Calculated properties

- Os2NpSi2 (No. 139): r2SCAN-L magnetic moment per atom 0.7 μB/atom
- Ni5Fe4(010) (No. 71), 4.4-Å-thick slab: PBEsol (remark: doubtful: a label or description may not fit the structure that was computed) magnetic moment per atom 1.7 μB/atom
- ZnRh5Fe4(110) (No. 123), 6.3-Å-thick slab: HSEsol magnetic moment per atom 1.9 μB/atom
- RuFeK2O6 (No. 166): r2SCAN magnetic moment per atom 0.4 μB/atom
- Pd7Fe5(100) (No. 12), 13.2-Å-thick slab: LDA magnetic moment per atom 1.4 μB/atom
- CoMnBaP2(100) (No. 119), 7.6-Å-thick slab: PBEsol magnetic moment per atom 0.4 μB/atom
- ZnGdPO (No. 166): r2SCAN magnetic moment per atom 1.8 μB/atom
- NiCdRb2F6 (No. 225): mBJ (remark: not the ground state) magnetic moment per atom 0.2 μB/atom
- Mn3Ir3Co3PbSi2 (Imm2): PBEsol magnetic moment per atom 0.9 μB/atom
- Pt2CoCr (No. 139): PBEsol+SOC (remark: not the ground state) magnetic moment per atom 0.9 μB/atom
- PdMnTe2 (No. 160), free-standing 2D crystal, 3-layer slab: HSE06 magnetic moment per atom 1.0 μB/atom
- Al2CoFe4(0001) (No. 166), 5.8-Å-thick slab: r2SCAN magnetic moment per atom 1.6 μB/atom